First-principles data

underdense amorphous InGaZnO4 of density 5.53 g/cm³, In atom (neighbours O at 2.09, 2.12, 2.22 and 2.32 Å; H at 2.13 Å; nearest metal Zn at 3.00 Å; 2.13 Å from the defect) with the most spin in its sphere at an O vacancy holding one H (charge 0; as H on metal; the missing O was bonded to 1 In and 2 Ga; nearest metals Ga at 1.7 Å, In at 2.3 Å, Ga at 2.5 Å, Ga at 3.5 Å and Zn at 3.6 Å)
functional: r2SCAN meta-GGA
remark: a learned potential made the glass; it may ionize in a larger cell; this form is never the stable one in HSE06
net s spin on the atom (in its PAW sphere): 0.109 electrons
net p spin on the atom (in its PAW sphere): 0.059 electrons
net d spin on the atom (in its PAW sphere): 0.007 electrons